DFT results

Crystal & Space group & Case & Functional & Remark & Energy of formation [eV] \\
\hline
GeSiO$_4$ & P$\bar{4}$2$_1$m, No. 113 & point defect V$_{Si}$ (q = 0), 24-atom cell, μ$_i$ = μ$_i$(pure element) & DFT (r2SCAN) & doubtful: it includes the strain energy of another functional's geometry & 15.21 \\
NbWS4 & - & neutral S vacancy (next to 2 Nb and 1 W) in a sheet, 36-atom cell, from the pure elements & DFT-PBE & doubtful: it includes the strain energy of another functional's geometry & 2.53 \\
InGaPAs & R3m & neutral In vacancy, 28-atom cell, from the pure elements & DFT-PBEsol & - & 2.46 \\
ZrTiSi$_2$ & Pmc2$_1$, No. 26 & point defect V$_{Zr}$ (q = 0), 32-atom cell, μ$_i$ = μ$_i$(pure element) & DFT-PBEsol & - & 3.80 \\
Ge$_3$Si$_5$ & P3m1, No. 156 & point defect V$_{Ge}$ (q = 0) (site 1 of 3), supercell of 32 atoms, under germanium-rich conditions & vdW-DF & doubtful: it includes the strain energy of another functional's geometry & 2.54 \\
Sc$_4$AlN$_5$ & R$\bar{3}$m, No. 166 & point defect V$_{N}$ (q = 0) (site 2 of 3), 40-atom cell, μ$_i$ = μ$_i$(pure element) & DFT-PBE & - & 3.51 \\
SnGe3 & R3m & neutral H interstitial, 28-atom cell, Sn-rich & rSCAN & doubtful: it includes the strain energy of another functional's geometry & 1.23 \\
BiSb5S4Te5 & P1 & neutral Sb vacancy (site 3 of 5), 30-atom cell, from the pure elements & PBE+D3(BJ) & - & 1.74 \\
half-Heusler TiPtSn & F-43m & neutral Ti vacancy, 24-atom cell, from the pure elements & MACE-MPA-0+D3(BJ) (machine-learned potential) & - & 3.05 \\
SiGe & P3m1, No. 156 & point defect V$_{Si}$ (q = 0) (site 2 of 4), supercell of 32 atoms, under germanium-rich conditions & MS2 & doubtful: it includes the strain energy of another functional's geometry & 3.28 \\
GaAlPAs & Pmm2 & neutral O interstitial, 32-atom cell, from the pure elements & DFT (r2SCAN) & doubtful: it includes the strain energy of another functional's geometry & -2.11 \\
Mg$_3$Sb$_2$ (magnesium antimonide) & P$\bar{3}$m1, No. 164 & point defect V$_{Mg}$ (q = 0) (7-fold site), 45-atom supercell at -1.5% equibiaxial strain parallel to (0001), Mg-rich growth conditions & PET-OMAD-S (machine-learned potential) & - & 1.53 \\